Computed values

Formula, Space group, Case, Method, Remark, Result
Ga2TeS, R3m, -, r²SCAN, -, density 5.619 g/cm³; mean distance to the nearest neighbour 2.720 Å; lattice constant a 3.867 Å; lattice constant c 20.48 Å; mean distance from the Ga site to its 3 nearest neighbours 2.720 Å
SrAu2SiSSe3, P1, -, OFR2, -, hole mass (harmonic mean over directions) 0.510 m_e
Ba2InTaO6, Fm-3m, -, r2SCAN-L, -, volume 14.4 Å³ per atom
GaAlAsN, P3m1, -, PET-OMAD-S (machine-learned potential), without LO-TO splitting, highest zone-center phonon frequency 650 cm⁻¹
AgAl7, C2/m, on the lattice of CuAl7, WC, -, density of states within about 0.2 eV of the Fermi level 0.362 states/eV per atom
AlVO4, F-43m, -, LDA+U, doubtful, hole mass (harmonic mean over directions) 1.753 m_e
Ga3AlNSb3, Pmm2, -, r2SCAN+SOC, -, density of states within about 0.2 eV of the Fermi level 0.127 states/eV per atom
ZnAsI, Cmcm, -, DFT-LDA, -, volume 28.1 Å³ per atom
Ga6AlAsSb6, Imm2, "uniaxial strain ∥ [100]: +1%, transverse dimensions constant", HSE, -, calculated band gap 0.87 eV
SnSiC, P-3m1, -1.5% strain applied along the [1-100] axis, GGA-PBEsol, -, lowest optical phonon at the zone centre (negative if imaginary) 69.97 cm⁻¹
Cs3RbAu2P2, Pm, -, HSE, -, calculated smallest direct gap 1.427 eV
Sc4In3N7, R3m, -4.5% strain applied along the [0001] axis, r²SCAN, -, lattice constant a 3.272 Å; lattice constant c 52.53 Å; density 6.365 g/cm³; mean distance to the nearest neighbour 2.254 Å; shortest distance from Sc to its first shell of neighbours 2.229 Å; longest distance from Sc to its first shell of neighbours 2.259 Å
K2HfTeO6, Fm-3m, -1.2% uniaxial strain along [001], SevenNet-l3i5 (machine-learned potential), -, volume 13.1 Å³ per atom
ZnAsS3, C2/m, under biaxial strain of +0.5% in the (001) plane, r2SCAN+D3(BJ), -, "energy relative to the unstrained cell 0.493 meV/atom; mean in-plane stress, positive in tension 0.756 GPa"
LaAlIn2O6, R-3, -, r²SCAN, -, lowest optical phonon at the zone centre (negative if imaginary) 103.7 cm⁻¹; mean electronic relative permittivity 3.748; long-wavelength refractive index (mean over directions) 1.936; birefringence (extraordinary less ordinary index) -0.026
CsYHgF6, P312, -1% strain applied along the [0001] axis, TM, -, volume 21.7 Å³ per atom
Sn5Si7, Cm, -, PET-OMAD-S (machine-learned potential), -, lowest optical phonon at the zone centre (negative if imaginary) 12.94 cm⁻¹
Pd2In3, P-3m1, +2% strain applied along the [11-20] axis, GGA-PBEsol, -, volume 19.8 Å³ per atom
CuInSn, P21/m, -, HSEsol, -, density of states within about 0.2 eV of the Fermi level 0.246 states/eV per atom
Sn2GePb5, Pm, "+4.5% (001) biaxial strain, out-of-plane dimension fixed", r²SCAN, without LO-TO splitting, highest zone-center phonon frequency 155 cm⁻¹
MgY2GeN4, I-42m, -, vdW-DF-cx, -, bulk modulus 99 GPa
Lu3H3I2ClBr3, Cm, -, r2SCAN+D3(BJ), -, hole mass (harmonic mean over directions) 1.531 m_e
AuBiOTe, P4/nmm, with the lattice vectors of AgBiOTe, MACE-MPA-0 (machine-learned potential), without LO-TO splitting, highest zone-center phonon frequency 352 cm⁻¹
MnAlSi, Pnma, -, HSE, -, volume 11.7 Å³ per atom